Simulation summary

HSE06 hybrid DFT gives a (10-10) slab of AlCo3Zr2 [No. 194] (13.1 Å film) a calculated E_gap of 0.00 eV.
HSE06 hybrid DFT gives a (11-20) slab of ZnAgAu2 [No. 166] (4.3 Å film) (remark: doubtful) an electronic DOS in a window of about ±0.2 eV centered on the Fermi energy of 0.417 states/eV per atom.
HSE06 hybrid DFT predicts that RuZr6Se2 [No. 189] has a V/N of 19.7 Å^3/atom.
DFT (PBEsol) gives Au_{Zn} in Zn2Ba2AsSbF2 [No. 99] (1 in 8) a substitution energy of 0.30 eV.
DFT (PBEsol) gives a (11-20) slab of BiInTe2 [No. 160] (6.6 Å film) a conduction band minimum below the vacuum level of 4.03 eV.
r2SCAN+rVV10 gives neutral Mo_{Te} (site 1 of 3) in ordered MoS0.5Te1.5 [No. 187] (48-atom cell, from the pure elements) an E_f of 3.95 eV.
DFT (PBEsol) gives neutral Vac_{V} in VTa5C3 [No. 156] (36-atom cell, from the pure elements) an E_f of 4.83 eV.
SevenNet-l3i5 (machine-learned potential) predicts that a (101) slab of Ga2V6C [No. 139] (8.8 Å film) has a surface energy of 1.99 J/m².
r2SCAN+D4 predicts that neutral V_{Cd} (site 1 of 2) in Zn5Cd2S7 [No. 160] (42-atom cell) (remark: doubtful: the moment doesn't fit the electron count, so bands are partly filled on this k-mesh) has a calculated largest spacing between adjacent energy levels near the Fermi level of 1.801 eV and a calculated occupied-unoccupied gap of 0.000 eV.
TM gives neutral Se_{Sn} in a sheet of Sn2ZrSe6 (36-atom cell, from the pure elements) (remark: doubtful: it includes the strain energy of another functional's geometry) an E_f of 1.69 eV.
PET-OMat-S (machine-learned potential) gives TiCdInCl6 [No. 149] a V/N of 30.0 Å^3/atom.
r2SCAN meta-GGA predicts that Sn_{In} (site 1 of 7) in In7As2Sb5 [No. 1] (1 in 14) (remark: doubtful) has a substitution energy of 0.82 eV.